- NaFeP (P4/nmm): vdW-DF-cx density of states within about 0.2 eV of the Fermi level 0.430 states/eV per atom, shear modulus (Hill average) 41.71 GPa, Young's modulus (Hill average) 100.8 GPa, elastic constant C11 147.9 GPa, elastic constant C12 45.28 GPa, elastic constant C13 31.60 GPa
- YRuZn4 (F-43m): r2SCAN density of states within about 0.2 eV of the Fermi level 0.546 states/eV per atom
- CoCu4In (F-43m), (001) in-plane biaxial strain of +1.6%: PBEsol density of states within about 0.2 eV of the Fermi level 0.824 states/eV per atom, spin polarisation near the Fermi level -52.61 %, largest spin moment on one atom 1.146 μB, energy relative to the unstrained cell 2.852 meV/atom, mean in-plane stress, positive in tension 2.518 GPa
- Sc2AsTe (R-3m): HSE06 density of states within about 0.2 eV of the Fermi level 0.374 states/eV per atom, mean Fermi velocity 5.752 10⁵ m/s
- IrPtAg2Al4 (P4mm): HSE06 density of states within about 0.2 eV of the Fermi level 0.196 states/eV per atom
- Nb3Ru4Ti (I4/mmm), same cell size and shape as Nb3Ru4Cu: r2SCAN density of states within about 0.2 eV of the Fermi level 1.181 states/eV per atom
- In2CuSn (Fm-3m), 4 GPa: PBEsol density of states within about 0.2 eV of the Fermi level 0.513 states/eV per atom
- TiN (P-6m2): WC density of states within about 0.2 eV of the Fermi level 0.677 states/eV per atom, mean Fermi velocity 2.725 10⁵ m/s, spin polarisation near the Fermi level 32.04 %, largest spin moment on one atom 0.336 μB
- simple hexagonal Si (P6/mmm): HSE03 density of states within about 0.2 eV of the Fermi level 0.331 states/eV per atom, mean Fermi velocity 15.96 10⁵ m/s
- BaTaO3 (Pm-3m), same cell size and shape as BaPuO3: PBEsol+SOC density of states within about 0.2 eV of the Fermi level 0.304 states/eV per atom
- PtPd2Zn6 (C2/m), (001) in-plane biaxial strain of -2.25%: r2SCAN+SOC density of states within about 0.2 eV of the Fermi level 0.250 states/eV per atom
- CoNiCu (P4/nmm): LDA density of states within about 0.2 eV of the Fermi level 0.932 states/eV per atom, spin polarisation near the Fermi level -61.31 %, largest spin moment on one atom 1.643 μB
- Mo3Ru3Ga2 (R3m), (0001) in-plane biaxial strain of +2%: HSE06 density of states within about 0.2 eV of the Fermi level 0.146 states/eV per atom, energy relative to the unstrained cell 15.64 meV/atom, mean in-plane stress, positive in tension 8.531 GPa
- TiNb5NiPt (Pmm2), (100) in-plane biaxial strain of -1.5%: r2SCAN+SOC density of states within about 0.2 eV of the Fermi level 0.747 states/eV per atom
- Zr4Ir2Co (R-3m): r2SCAN density of states within about 0.2 eV of the Fermi level 0.518 states/eV per atom, spin polarisation near the Fermi level 29.58 %, largest spin moment on one atom 1.504 μB
- BaNiCu2 (R3m): WC density of states within about 0.2 eV of the Fermi level 0.563 states/eV per atom, mean Fermi velocity 4.869 10⁵ m/s
- MoPtGa (Cmmm), uniaxial strain ∥ [100]: +2%, transverse dimensions constant: HISS+SOC density of states within about 0.2 eV of the Fermi level 0.416 states/eV per atom
- CrRu2Rh6 (C2/m), +2.4% biaxial strain in the (001) plane: PBEsol density of states within about 0.2 eV of the Fermi level 1.159 states/eV per atom, energy relative to the unstrained cell 26.86 meV/atom, mean in-plane stress, positive in tension 12.66 GPa
- VSi3C4 (R3m), on the lattice of NbSi3C4: r2SCAN density of states within about 0.2 eV of the Fermi level 0.140 states/eV per atom, spin polarisation near the Fermi level 85.75 %, largest spin moment on one atom 0.982 μB
- CdPtPd2 (P4/mmm): HSE06 density of states within about 0.2 eV of the Fermi level 0.569 states/eV per atom, mean Fermi velocity 5.884 10⁵ m/s, shear modulus (Hill average) 40.51 GPa, Young's modulus (Hill average) 112.2 GPa, elastic constant C11 200.8 GPa, elastic constant C12 125.8 GPa
- CaSc2FeSe6 (R-3): PBEsol density of states within about 0.2 eV of the Fermi level 0.583 states/eV per atom, spin polarisation near the Fermi level -67.09 %, largest spin moment on one atom 1.447 μB
- Mg5NiIn (P4/mmm), (001) in-plane biaxial strain of +1.5%: HSE06 density of states within about 0.2 eV of the Fermi level 0.291 states/eV per atom
- Ni2AgCu3Al2 (R3m): optB88-vdW density of states within about 0.2 eV of the Fermi level 0.385 states/eV per atom
- ZrNiGe4 (P4/mmm), +2% (001) biaxial strain, out-of-plane dimension fixed: r2SCAN density of states within about 0.2 eV of the Fermi level 0.431 states/eV per atom, energy relative to the unstrained cell 9.075 meV/atom, mean in-plane stress, positive in tension 4.143 GPa